V-substituted 4H-SiC (P63mc, 2.78% of Si atoms replaced, dopant density 1.3×10²¹ cm⁻³), periodic array of neutral dopants, site beside 4 C (quasi-cubic), at the undoped r2SCAN lattice, site symmetry m, no spin-orbit coupling by TASK on r2SCAN geometries (remark: not checked against measurements; another form is close in energy, and other methods may prefer it) → computed mean position of the second-lowest majority-spin V d level in the band gap above the VBM 1.98 eV, computed bottom of the second-lowest majority-spin V d level in the gap (above the valence band edge) 1.89 eV, computed top of the second-lowest majority-spin V d level in the gap (above the valence band edge) 2.03 eV, filling of the second-lowest spin-majority V d state in the bandgap 0.0 %, share on V of the second-lowest majority-spin V d level in the gap 85 %